Pd9Al2In [#71] by r2SCAN meta-GGA (remark: doubtful: the cell and its end members may not have kept one structure) => ΔH_mix relative to Pd3In (I4/mmm) and Pd3Al (I4/mmm) 3.333 meV per atom